{"compound": "monoclinic SrW2O6", "space_group": "#12", "method": "HSE06, on the structure from r2SCAN+U", "high-frequency dielectric constant": 4.29}